Relaxed structures from a DFT study of Zr on Al's site next to Zr on Al's site in AlN (P63mc)

They can include metastable forms and reference structures, such as a clean host or a free molecule. Learned potentials proposed many of the starting structures, and made any amorphous part.

A periodic cell (Al148N150Zr2, charge +1, net moment 1 μB), relaxed in r2SCAN:
300
Lattice="15.5355 0 0 -7.7677 13.4541 0 0 0 14.9367" pbc="T T T"
Al -0.029 1.803 0.002
Al 12.447 1.8 0.003
Al -1.562 4.489 0
Al 1.531 4.504 0.002
Al 7.785 4.54 0
Al 10.877 4.491 0
Al -3.111 7.17 0
Al 0.003 7.155 0.003
Al 3.096 7.188 0.001
Al 9.319 7.176 0.004
Al -4.7 9.823 0
Al 1.569 9.849 0.001
Al 4.661 9.866 -0.001
Al 0.071 12.516 0.006
Al 3.129 12.552 0.001
Al 6.198 12.56 0.001
N -0.001 1.796 1.903
N 3.113 1.79 1.896
N 9.321 1.79 1.899
N 12.43 1.798 1.903
N -1.557 4.486 1.9
N 1.551 4.484 1.903
N 4.659 4.487 1.903
N 7.766 4.489 1.902
N 10.871 4.484 1.9
N -3.109 7.178 1.9
N -0.003 7.171 1.903
N 3.102 7.176 1.902
N 6.212 7.176 1.9
N 9.321 7.175 1.903
N -4.666 9.865 1.901
N -1.551 9.868 1.899
N 1.553 9.862 1.903
N 4.659 9.867 1.9
N 7.766 9.867 1.9
N -6.217 12.557 1.903
N 0.009 12.552 1.915
N 3.111 12.559 1.903
N 6.211 12.561 1.902
N 6.226 1.807 2.052
N -3.113 12.539 2.053
Al 1.546 0.896 2.499
Al 10.885 0.895 2.497
Al 13.981 0.898 2.495
Al -0.006 3.59 2.493
Al 3.103 3.594 2.499
Al 6.215 3.636 2.547
Al 9.321 3.59 2.496
Al 12.427 3.59 2.492
Al -1.557 6.278 2.492
Al 1.552 6.278 2.495
Al 4.656 6.288 2.494
Al 7.767 6.287 2.496
Al 10.873 6.279 2.492
Al -3.11 8.967 2.496
Al 0.006 8.96 2.497
Al 3.109 8.968 2.493
Al 6.212 8.97 2.49
Al 9.313 8.965 2.496
Al -4.702 11.634 2.547
Al 1.571 11.649 2.502
Al 4.663 11.658 2.493
Al 7.757 11.659 2.494
Al 4.643 0.907 2.58
Al 7.806 0.877 2.559
Al -1.517 11.637 2.559
N 1.555 0.897 4.398
N 7.779 0.889 4.436
N 10.875 0.898 4.393
N 13.981 0.897 4.391
N -0.003 3.589 4.389
N 3.107 3.586 4.398
N 6.214 3.602 4.428
N 9.318 3.587 4.395
N 12.426 3.589 4.389
N -1.556 6.279 4.389
N 1.553 6.279 4.391
N 4.659 6.28 4.392
N 7.767 6.28 4.393
N 10.873 6.279 4.389
N -3.108 8.972 4.395
N -0.001 8.968 4.393
N 3.108 8.969 4.39
N 6.213 8.969 4.389
N 9.32 8.969 4.393
N -4.674 11.652 4.428
N -1.542 11.654 4.436
N 1.557 11.658 4.399
N 4.661 11.659 4.39
N 7.765 11.661 4.392
N 4.652 0.902 4.45
Al -0.005 1.797 4.98
Al 3.095 1.8 5.013
Al 6.218 1.801 5.005
Al 9.333 1.798 5.002
Al 12.431 1.797 4.981
Al -1.556 4.486 4.98
Al 1.548 4.487 4.98
Al 4.654 4.494 4.999
Al 7.774 4.493 4.999
Al 10.876 4.486 4.981
Al -3.109 7.173 4.981
Al -0.002 7.171 4.981
Al 3.105 7.177 4.981
Al 6.212 7.178 4.982
Al 9.321 7.175 4.982
Al -4.666 9.856 5
Al -1.552 9.853 5.002
Al 1.556 9.861 4.983
Al 4.661 9.866 4.98
Al 7.764 9.866 4.982
Al -3.112 12.55 5.005
Al 0.013 12.549 5.019
Al -6.226 12.558 4.999
Al 3.113 12.557 4.983
Al 6.211 12.557 4.981
N -0.004 1.796 6.875
N 3.104 1.795 6.905
N 6.215 1.795 6.904
N 9.326 1.797 6.894
N 12.429 1.796 6.877
N -1.556 4.486 6.877
N 1.549 4.486 6.875
N 4.658 4.488 6.891
N 7.769 4.487 6.893
N 10.875 4.486 6.877
N -3.109 7.173 6.877
N -0.002 7.173 6.877
N 3.105 7.176 6.878
N 6.213 7.177 6.879
N 9.321 7.175 6.879
N -4.663 9.863 6.893
N -1.554 9.86 6.894
N 1.555 9.863 6.878
N 4.66 9.866 6.878
N 7.766 9.866 6.879
N -6.219 12.557 6.891
N -3.108 12.555 6.904
N 0.003 12.555 6.91
N 3.11 12.557 6.878
N 6.213 12.558 6.878
Al 1.541 0.897 7.469
Al 4.661 0.896 7.487
Al 7.773 0.901 7.48
Al 10.882 0.895 7.469
Al 13.98 0.897 7.466
Al -0.004 3.59 7.466
Al 3.1 3.598 7.469
Al 6.213 3.593 7.479
Al 9.326 3.594 7.472
Al 12.428 3.589 7.467
Al -1.555 6.277 7.467
Al 1.552 6.279 7.466
Al 4.659 6.285 7.471
Al 7.766 6.284 7.471
Al 10.874 6.279 7.468
Al -3.11 8.961 7.472
Al 0.005 8.963 7.469
Al 3.109 8.968 7.468
Al 6.212 8.97 7.469
Al 9.315 8.967 7.471
Al -4.666 11.657 7.479
Al -1.555 11.653 7.48
Al 1.565 11.653 7.47
Al 4.662 11.658 7.468
Al 7.761 11.657 7.471
N 1.538 0.897 9.359
N 4.661 0.896 9.406
N 7.773 0.901 9.383
N 10.883 0.893 9.364
N 13.98 0.896 9.363
N -0.005 3.59 9.364
N 3.099 3.6 9.359
N 6.213 3.591 9.383
N 9.325 3.594 9.366
N 12.427 3.589 9.366
N -1.556 6.278 9.366
N 1.552 6.28 9.363
N 4.659 6.285 9.367
N 7.765 6.284 9.367
N 10.873 6.279 9.367
N -3.111 8.962 9.366
N 0.007 8.963 9.364
N 3.109 8.968 9.366
N 6.213 8.97 9.368
N 9.315 8.968 9.367
N -4.665 11.659 9.383
N -1.555 11.652 9.382
N 1.567 11.652 9.362
N 4.662 11.658 9.366
N 7.761 11.657 9.366
Al 3.079 1.809 9.924
Al 9.341 1.802 9.941
Al 4.649 4.495 9.946
Al 7.775 4.494 9.949
Al -1.551 9.844 9.941
Al -4.666 9.854 9.949
Al 0.017 12.547 9.927
Al -6.229 12.561 9.946
Al -0.01 1.798 9.953
Al 6.225 1.802 9.964
Al 12.432 1.796 9.953
Al -1.557 4.486 9.955
Al 1.544 4.49 9.953
Al 10.878 4.488 9.958
Al -3.109 7.17 9.958
Al -0.001 7.171 9.953
Al 3.104 7.177 9.954
Al 6.212 7.179 9.957
Al 9.32 7.176 9.955
Al 1.558 9.861 9.955
Al 4.661 9.866 9.956
Al 7.763 9.866 9.957
Al -3.109 12.543 9.964
Al 3.114 12.555 9.955
Al 6.211 12.558 9.954
N 3.06 1.821 11.807
N 9.352 1.806 11.834
N 4.642 4.495 11.843
N 7.779 4.496 11.845
N -4.666 9.85 11.845
N -1.549 9.832 11.834
N 0.028 12.541 11.815
N -6.233 12.567 11.843
N -0.014 1.802 11.852
N 6.233 1.799 11.9
N 12.434 1.799 11.851
N -1.559 4.487 11.855
N 1.539 4.492 11.852
N 10.876 4.488 11.858
N -3.11 7.172 11.858
N -0.002 7.167 11.851
N 3.101 7.177 11.853
N 6.211 7.176 11.857
N 9.321 7.175 11.853
N 1.556 9.86 11.855
N 4.66 9.866 11.856
N 7.765 9.867 11.857
N -3.103 12.537 11.9
N 3.113 12.558 11.855
N 6.209 12.561 11.853
Al 4.606 0.928 12.324
Al 1.531 0.904 12.433
Al 7.83 0.871 12.368
Al 10.895 0.896 12.439
Al 13.978 0.898 12.443
Al -0.009 3.593 12.443
Al 3.089 3.603 12.433
Al 6.21 3.641 12.407
Al 9.326 3.593 12.437
Al 12.428 3.59 12.444
Al -1.556 6.277 12.444
Al 1.55 6.28 12.443
Al 4.653 6.29 12.444
Al 7.768 6.289 12.442
Al 10.872 6.28 12.445
Al -3.11 8.962 12.437
Al 0.01 8.952 12.439
Al 3.11 8.967 12.445
Al 6.211 8.971 12.447
Al 9.312 8.963 12.442
Al -4.709 11.636 12.407
Al -1.5 11.618 12.369
Al 1.574 11.648 12.445
Al 4.663 11.658 12.445
Al 7.753 11.66 12.444
N 4.464 1.01 14.183
N 7.961 0.815 14.258
N 1.505 0.899 14.341
N 10.923 0.892 14.342
N 13.978 0.897 14.345
N -0.011 3.594 14.347
N 3.081 3.628 14.341
N 9.315 3.589 14.348
N 12.424 3.591 14.347
N 6.201 3.753 14.297
N -1.559 6.28 14.347
N 1.551 6.281 14.345
N 4.644 6.314 14.344
N 7.773 6.306 14.343
N 10.871 6.28 14.348
N 0.028 8.929 14.342
N -3.112 8.973 14.348
N 3.113 8.968 14.345
N 6.209 8.972 14.346
N 9.299 8.95 14.343
N -1.387 11.533 14.258
N -4.811 11.588 14.297
N 1.601 11.632 14.347
N 4.664 11.655 14.345
N 7.729 11.656 14.344
Zr 6.259 1.743 14.912
Al 9.411 1.799 14.934
Al 2.998 1.856 14.931
Al 4.626 4.542 14.935
Al 6.209 7.186 14.934
Al -1.513 9.785 14.934
Al 7.755 9.865 14.934
Zr -3.041 12.542 14.913
Al -6.281 12.557 14.934

A periodic cell (Al148N150Zr2, net moment 2 μB), relaxed in r2SCAN:
300
Lattice="15.5355 0 0 -7.7677 13.4541 0 0 0 14.9367" pbc="T T T"
Al -0.001 1.792 0
Al 6.211 1.796 -0.001
Al 9.318 1.797 0.003
Al 4.661 4.482 -0.001
Al 7.766 4.484 0.002
Al 10.873 4.485 -0.001
Al 6.215 7.172 0.003
Al 9.32 7.174 -0.001
Al 1.547 9.863 0.041
Al -6.217 12.558 0
Al 6.216 12.559 0.005
N -0.003 1.789 1.899
N 3.102 1.791 1.895
N 6.207 1.797 1.896
N 9.316 1.794 1.902
N 12.43 1.794 1.893
N -1.558 4.468 1.884
N 1.551 4.47 1.89
N 4.659 4.477 1.896
N 7.765 4.483 1.901
N 10.871 4.482 1.897
N -0.009 7.144 1.879
N -3.116 7.171 1.885
N 3.112 7.151 1.877
N 6.212 7.172 1.902
N 9.317 7.174 1.897
N -4.678 9.872 1.884
N -1.586 9.875 1.879
N 4.677 9.872 1.887
N 7.768 9.869 1.893
N -6.22 12.558 1.899
N -3.121 12.563 1.89
N -0.019 12.575 1.877
N 3.12 12.569 1.887
N 6.213 12.557 1.905
N 1.537 9.857 2.023
Al 1.55 0.896 2.488
Al 4.654 0.9 2.485
Al 7.757 0.909 2.494
Al 10.878 0.91 2.488
Al 13.979 0.897 2.49
Al -0.004 3.581 2.485
Al 3.106 3.581 2.485
Al 6.212 3.587 2.49
Al 9.318 3.589 2.492
Al 12.424 3.583 2.484
Al -1.575 6.253 2.47
Al 1.558 6.262 2.466
Al 4.665 6.264 2.494
Al 7.767 6.276 2.492
Al 10.868 6.275 2.488
Al -0.086 8.92 2.464
Al 3.164 8.929 2.457
Al -3.14 8.964 2.47
Al 6.226 8.966 2.488
Al 9.315 8.968 2.484
Al -4.669 11.66 2.485
Al -1.566 11.674 2.466
Al 1.547 11.731 2.457
Al 4.66 11.66 2.491
Al 7.766 11.659 2.49
N 3.292 8.852 4.34
N 1.544 11.88 4.34
N 1.55 0.896 4.388
N 4.653 0.905 4.384
N 7.746 0.934 4.394
N 10.888 0.939 4.383
N 13.979 0.895 4.391
N -0.004 3.579 4.388
N 3.11 3.578 4.384
N 6.214 3.588 4.389
N 9.317 3.593 4.39
N 12.417 3.581 4.381
N -1.601 6.217 4.358
N 4.681 6.242 4.394
N 1.572 6.253 4.361
N 7.769 6.273 4.39
N 10.864 6.273 4.387
N -0.247 8.827 4.353
N -3.185 8.96 4.358
N 6.257 8.96 4.383
N 9.309 8.964 4.381
N -4.67 11.662 4.388
N -1.567 11.689 4.361
N 4.65 11.655 4.398
N 7.764 11.659 4.391
Al -0.032 7.051 4.936
Al -1.678 9.902 4.936
Zr 1.543 9.861 4.857
Al -0.001 1.788 4.981
Al 3.101 1.791 4.979
Al 6.2 1.808 4.984
Al 9.317 1.804 4.98
Al 12.434 1.806 4.983
Al -1.571 4.454 4.98
Al 1.557 4.462 4.976
Al 4.665 4.466 4.984
Al 7.766 4.484 4.979
Al 10.871 4.483 4.977
Al 3.132 7.12 4.999
Al -3.116 7.171 4.963
Al 6.22 7.168 4.98
Al 9.317 7.174 4.977
Al -4.697 9.867 4.98
Al 4.733 9.855 4.995
Al 7.781 9.866 4.983
Al -6.221 12.56 4.981
Al -3.125 12.573 4.976
Al -0.036 12.608 4.999
Al 3.133 12.626 4.995
Al 6.215 12.558 4.985
N -0.015 6.926 6.817
N -1.777 9.979 6.817
N 0.001 1.787 6.879
N 3.104 1.792 6.878
N 6.209 1.8 6.886
N 9.321 1.802 6.885
N 12.437 1.803 6.882
N -1.575 4.438 6.879
N 1.574 4.441 6.875
N 4.663 4.478 6.886
N 7.766 4.484 6.881
N 10.872 4.483 6.88
N -3.108 7.175 6.874
N 3.114 7.171 6.902
N 6.22 7.172 6.885
N 9.318 7.174 6.88
N -4.712 9.872 6.879
N 4.747 9.871 6.887
N 7.78 9.87 6.882
N -6.22 12.562 6.879
N -3.136 12.597 6.875
N -0.001 12.567 6.902
N 3.153 12.63 6.887
N 6.222 12.562 6.883
N 1.863 10.046 6.987
Zr 0.053 9.001 7.136
Al 1.553 0.897 7.469
Al 4.651 0.914 7.476
Al 7.764 0.915 7.483
Al 10.89 0.937 7.486
Al 13.984 0.899 7.471
Al -0.001 3.577 7.466
Al 3.117 3.572 7.476
Al 6.217 3.59 7.476
Al 9.318 3.594 7.472
Al 12.418 3.578 7.478
Al -1.588 6.215 7.478
Al 1.576 6.217 7.477
Al 4.674 6.268 7.483
Al 7.771 6.274 7.472
Al 10.87 6.276 7.465
Al -3.18 8.972 7.478
Al 3.232 8.971 7.525
Al 6.256 8.963 7.486
Al 9.307 8.966 7.478
Al -4.67 11.666 7.466
Al -1.596 11.712 7.477
Al 4.671 11.667 7.476
Al 7.77 11.662 7.471
Al 1.617 11.768 7.525
N 1.555 0.898 9.37
N 4.66 0.902 9.375
N 7.767 0.907 9.38
N 10.881 0.913 9.385
N 13.983 0.9 9.372
N 0.001 3.588 9.368
N 3.111 3.585 9.375
N 6.217 3.59 9.374
N 9.322 3.592 9.371
N 12.427 3.591 9.377
N -1.555 6.276 9.373
N 1.562 6.273 9.374
N 4.669 6.274 9.38
N 7.771 6.277 9.371
N 10.876 6.28 9.366
N -3.111 8.97 9.373
N 0.023 8.983 9.39
N 3.149 8.96 9.413
N 6.23 8.967 9.385
N 9.323 8.968 9.377
N -4.66 11.662 9.368
N -1.554 11.671 9.374
N 1.566 11.702 9.413
N 4.664 11.663 9.382
N 7.77 11.661 9.372
Al 0.007 7.188 9.949
Al -1.54 9.867 9.949
Al 1.574 9.878 9.944
Al 0.002 1.794 9.958
Al 3.106 1.794 9.964
Al 6.213 1.799 9.965
Al 9.323 1.802 9.967
Al 12.435 1.801 9.968
Al -1.551 4.484 9.962
Al 1.555 4.48 9.962
Al 4.664 4.482 9.965
Al 7.769 4.486 9.963
Al 10.875 4.488 9.961
Al -3.107 7.176 9.958
Al 3.116 7.17 9.976
Al 6.221 7.173 9.967
Al 9.323 7.174 9.961
Al -4.661 9.87 9.962
Al 4.683 9.871 9.987
Al 7.777 9.869 9.968
Al -6.213 12.559 9.958
Al -3.111 12.561 9.962
Al -0.001 12.568 9.976
Al 3.122 12.575 9.987
Al 6.219 12.561 9.961
N 0.001 1.793 11.857
N 3.106 1.794 11.861
N 6.213 1.796 11.862
N 9.322 1.798 11.864
N 12.432 1.796 11.865
N -1.552 4.483 11.859
N 1.554 4.481 11.859
N 4.662 4.483 11.862
N 7.768 4.485 11.861
N 10.874 4.486 11.859
N -3.109 7.175 11.856
N 0.002 7.176 11.859
N 3.11 7.175 11.876
N 6.218 7.175 11.864
N 9.321 7.175 11.859
N -4.662 9.869 11.859
N -1.552 9.868 11.859
N 1.565 9.874 11.864
N 4.669 9.87 11.883
N 7.771 9.869 11.865
N -6.215 12.559 11.857
N -3.11 12.56 11.859
N 0 12.561 11.876
N 3.114 12.564 11.883
N 6.218 12.56 11.86
Al 1.553 0.897 12.448
Al 4.66 0.899 12.448
Al 13.985 0.898 12.45
Al 0 3.586 12.446
Al 3.108 3.587 12.448
Al 12.428 3.59 12.447
Al -1.553 6.279 12.439
Al 1.552 6.275 12.444
Al 10.874 6.279 12.446
Al -3.107 8.97 12.439
Al 0.009 8.975 12.44
Al 9.323 8.968 12.447
Al -4.663 11.662 12.446
Al -1.558 11.661 12.444
Al 7.77 11.663 12.45
Al 7.767 0.903 12.45
Al 10.876 0.906 12.455
Al 6.215 3.589 12.45
Al 9.321 3.591 12.451
Al 4.665 6.276 12.45
Al 7.77 6.278 12.451
Al 3.107 8.974 12.459
Al 6.222 8.967 12.455
Al 1.557 11.658 12.459
Al 4.669 11.666 12.458
N 1.551 0.896 14.346
N 4.659 0.899 14.345
N 7.766 0.904 14.345
N 13.982 0.896 14.348
N -0.001 3.583 14.342
N 3.108 3.586 14.345
N 6.214 3.588 14.348
N 9.319 3.589 14.349
N 12.424 3.587 14.343
N -1.559 6.274 14.338
N 1.552 6.271 14.342
N 4.665 6.275 14.345
N 7.767 6.277 14.349
N 10.87 6.277 14.344
N -3.114 8.967 14.338
N 9.318 8.967 14.343
N -4.666 11.662 14.342
N -1.561 11.663 14.342
N 7.766 11.661 14.348
N 10.872 0.903 14.35
N 0.003 8.972 14.362
N 3.099 8.973 14.375
N 6.217 8.965 14.35
N 1.552 11.652 14.375
N 4.665 11.664 14.351
Al 3.105 1.793 14.934
Al 12.429 1.796 14.934
Al -1.556 4.479 14.926
Al 1.552 4.476 14.93
Al -3.112 7.173 14.925
Al -0.004 7.163 14.92
Al 3.109 7.162 14.922
Al -4.667 9.868 14.926
Al -1.567 9.87 14.92
Al 4.67 9.87 14.93
Al 7.769 9.867 14.934
Al -3.116 12.56 14.93
Al -0.011 12.566 14.922
Al 3.115 12.564 14.93

A periodic cell (Al148N150Zr2, charge -1, net moment 1 μB), relaxed in r2SCAN:
300
Lattice="15.5355 0 0 -7.7677 13.4541 0 0 0 14.9367" pbc="T T T"
Al -0.008 1.789 0.008
Al 3.097 1.795 0.003
Al 9.278 1.838 0.027
Al 12.439 1.859 0.021
Al -1.55 4.496 0.007
Al 1.549 4.476 0.003
Al 4.653 4.481 0.002
Al 7.751 4.499 0.007
Al 10.868 4.491 0.001
Al -0.017 7.145 0.004
Al 6.218 7.155 0.007
Al 9.32 7.175 0.001
Al 4.677 9.807 0.027
Al 7.77 9.858 0.001
Al 6.276 12.535 0.021
Al -6.203 12.555 0.007
Al -3.142 12.558 0.004
N 1.556 9.575 1.83
N -0.252 12.706 1.83
N 0.003 1.796 1.906
N 3.098 1.798 1.901
N 6.18 1.844 1.897
N 9.316 1.815 1.929
N 12.473 1.875 1.91
N -1.546 4.495 1.906
N 1.552 4.476 1.901
N 4.656 4.482 1.901
N 7.761 4.495 1.909
N 10.874 4.497 1.907
N -0.023 7.125 1.902
N 3.133 7.121 1.897
N -3.108 7.177 1.902
N 6.22 7.166 1.909
N 9.321 7.176 1.903
N -4.66 9.865 1.902
N -1.548 9.87 1.895
N 4.676 9.852 1.929
N 7.778 9.86 1.907
N -6.201 12.559 1.906
N -3.163 12.563 1.902
N 6.307 12.556 1.91
Zr 1.593 11.683 2.018
N 3.431 12.745 2.008
Al 1.552 0.897 2.492
Al 4.653 0.902 2.485
Al 13.98 0.896 2.494
Al 7.725 0.954 2.501
Al 10.934 0.988 2.537
Al -0.002 3.587 2.492
Al 3.105 3.587 2.49
Al 6.204 3.608 2.498
Al 9.318 3.607 2.504
Al 12.441 3.628 2.507
Al -1.563 6.27 2.5
Al 1.554 6.27 2.485
Al 4.672 6.261 2.498
Al 7.772 6.282 2.498
Al 10.874 6.287 2.492
Al -0.021 8.912 2.497
Al 3.135 8.905 2.501
Al -3.104 8.972 2.484
Al 6.228 8.958 2.504
Al 9.327 8.965 2.492
Al -4.673 11.657 2.5
Al -1.614 11.672 2.497
Al 4.769 11.667 2.537
Al 7.808 11.652 2.507
N 1.555 0.897 4.394
N 4.659 0.9 4.39
N 7.764 0.915 4.399
N 10.885 0.945 4.432
N 13.984 0.899 4.402
N 0 3.59 4.394
N 3.107 3.588 4.392
N 6.213 3.595 4.399
N 9.321 3.604 4.404
N 12.434 3.606 4.408
N -1.555 6.281 4.4
N 1.555 6.276 4.39
N 4.666 6.274 4.399
N 7.772 6.282 4.397
N 10.877 6.285 4.393
N -3.105 8.971 4.387
N -0.002 8.963 4.394
N 3.12 8.958 4.399
N 6.228 8.962 4.404
N 9.328 8.968 4.393
N 4.707 11.646 4.432
N -4.659 11.659 4.4
N -1.561 11.662 4.394
N 1.573 11.672 4.404
N 7.786 11.657 4.408
Al 1.561 9.894 4.949
Al 0.027 12.55 4.949
Al 3.115 12.562 4.929
Al 0.002 1.795 4.98
Al 3.107 1.795 4.978
Al 6.211 1.798 4.983
Al 9.321 1.804 4.992
Al 12.439 1.809 5.002
Al -1.548 4.492 4.989
Al 1.554 4.485 4.978
Al 4.659 4.484 4.986
Al 7.766 4.49 4.986
Al 10.876 4.494 4.988
Al -3.106 7.181 4.981
Al 0.004 7.177 4.981
Al 3.108 7.172 4.983
Al 6.218 7.172 4.986
Al 9.324 7.178 4.984
Al -4.656 9.866 4.981
Al -1.548 9.87 4.974
Al 4.669 9.861 4.992
Al 7.776 9.864 4.988
Al -6.206 12.559 4.989
Al -3.104 12.561 4.981
Al 6.232 12.559 5.002
N 0.004 1.797 6.88
N 3.105 1.796 6.878
N 6.209 1.799 6.88
N 9.321 1.8 6.894
N 12.436 1.802 6.901
N -1.55 4.487 6.886
N 1.554 4.483 6.878
N 4.658 4.484 6.883
N 7.766 4.488 6.883
N 10.876 4.491 6.885
N -3.108 7.178 6.88
N 0.001 7.173 6.879
N 3.108 7.169 6.88
N 6.216 7.173 6.883
N 9.322 7.177 6.883
N -4.66 9.865 6.88
N -1.555 9.866 6.875
N 1.556 9.865 6.872
N 4.665 9.864 6.894
N 7.773 9.865 6.885
N -6.21 12.56 6.886
N -3.109 12.56 6.879
N -0.001 12.561 6.872
N 3.122 12.566 6.87
N 6.225 12.56 6.901
Al 1.566 11.668 7.441
Al 1.554 0.899 7.471
Al 4.658 0.899 7.465
Al 7.764 0.896 7.458
Al 10.878 0.89 7.469
Al 13.988 0.901 7.474
Al 0.002 3.588 7.471
Al 3.105 3.587 7.469
Al 6.213 3.589 7.468
Al 9.321 3.593 7.469
Al 12.429 3.595 7.474
Al -1.553 6.282 7.467
Al 1.554 6.276 7.465
Al 4.661 6.277 7.468
Al 7.769 6.28 7.472
Al 10.876 6.282 7.473
Al -3.105 8.971 7.466
Al 0.005 8.973 7.454
Al 3.104 8.968 7.458
Al 6.218 8.967 7.469
Al 9.324 8.969 7.473
Al -4.658 11.66 7.467
Al -1.549 11.663 7.454
Al 4.656 11.667 7.469
Al 7.774 11.658 7.474
N 1.551 0.898 9.369
N 4.654 0.899 9.361
N 7.759 0.901 9.356
N 10.873 0.888 9.387
N 13.986 0.9 9.368
N -0.001 3.586 9.369
N 3.104 3.586 9.367
N 6.212 3.591 9.365
N 9.32 3.597 9.363
N 12.425 3.594 9.369
N -1.558 6.278 9.364
N 1.551 6.272 9.361
N 4.662 6.276 9.365
N 7.769 6.28 9.369
N 10.873 6.28 9.371
N -3.111 8.968 9.364
N -0.004 8.965 9.354
N 3.105 8.961 9.356
N 6.221 8.964 9.363
N 9.322 8.968 9.371
N -4.664 11.657 9.364
N -1.56 11.659 9.354
N 1.557 11.663 9.368
N 4.652 11.664 9.387
N 7.771 11.655 9.369
Al 6.206 1.796 9.948
Al 9.311 1.801 9.938
Al 12.433 1.798 9.949
Al -0.002 7.172 9.946
Al 3.105 7.168 9.948
Al -1.555 9.866 9.944
Al 1.551 9.86 9.938
Al 4.661 9.855 9.938
Al -3.112 12.558 9.946
Al -0.007 12.559 9.938
Al 6.219 12.56 9.949
Al -0.001 1.794 9.964
Al 3.103 1.793 9.959
Al -1.554 4.486 9.956
Al 1.551 4.483 9.959
Al 4.658 4.483 9.956
Al 7.765 4.486 9.957
Al 10.871 4.486 9.962
Al -3.108 7.176 9.958
Al 6.214 7.173 9.957
Al 9.32 7.175 9.962
Al -4.661 9.866 9.958
Al 7.767 9.863 9.962
Al -6.214 12.557 9.956
Al 3.097 12.552 10
N 6.197 1.801 11.842
N 9.301 1.814 11.824
N 12.44 1.806 11.839
N -0.004 7.158 11.838
N 3.104 7.157 11.842
N 1.547 9.837 11.831
N 4.668 9.839 11.824
N -1.561 9.863 11.839
N -3.125 12.563 11.838
N -0.029 12.567 11.831
N 6.231 12.562 11.839
N -0.005 1.791 11.863
N 3.099 1.794 11.857
N -1.553 4.484 11.851
N 1.549 4.478 11.857
N 4.653 4.481 11.852
N 7.759 4.488 11.853
N 10.869 4.485 11.861
N -3.11 7.174 11.856
N 6.213 7.167 11.853
N 9.319 7.174 11.86
N -4.664 9.865 11.856
N 7.765 9.862 11.861
N -6.214 12.559 11.851
N 3.089 12.547 11.972
Al 1.548 0.894 12.45
Al 4.653 0.896 12.443
Al 7.756 0.911 12.42
Al 10.866 0.967 12.422
Al -0.005 3.585 12.45
Al 3.102 3.586 12.447
Al 6.207 3.59 12.443
Al 12.43 3.597 12.449
Al -1.557 6.275 12.444
Al 1.549 6.273 12.443
Al 4.659 6.272 12.443
Al 7.764 6.277 12.45
Al -0.016 8.948 12.429
Al -3.109 8.969 12.448
Al 3.113 8.953 12.42
Al 4.716 11.619 12.422
Al -4.666 11.66 12.444
Al -1.581 11.658 12.429
Al 7.776 11.657 12.449
Al 13.973 0.892 12.452
Al 9.309 3.596 12.456
Al 10.873 6.279 12.452
Al 6.214 8.956 12.456
Al 9.32 8.968 12.452
Al 1.468 11.611 12.454
N 4.646 0.9 14.345
N 7.743 0.936 14.306
N 10.851 1.157 14.288
N 3.101 3.585 14.346
N 6.203 3.598 14.341
N 12.442 3.633 14.341
N -1.564 6.27 14.339
N 1.549 6.265 14.345
N 4.664 6.264 14.341
N 7.768 6.279 14.347
N 10.872 6.285 14.349
N -0.048 8.898 14.31
N 3.128 8.929 14.306
N -3.113 8.966 14.346
N 9.325 8.965 14.349
N 1.272 11.498 14.323
N 4.873 11.511 14.288
N -4.674 11.656 14.339
N -1.64 11.655 14.31
N 7.813 11.651 14.341
N 1.546 0.896 14.35
N 13.964 0.887 14.357
N -0.005 3.583 14.35
N 9.292 3.63 14.354
N 6.236 8.924 14.354
Zr 3.118 12.564 14.781
Al 6.195 1.809 14.935
Al -3.107 7.176 14.935
Al 3.11 7.152 14.935
Al 1.527 9.74 14.897
Al -4.661 9.866 14.935
Al -1.547 9.87 14.921
Al -0.124 12.598 14.897
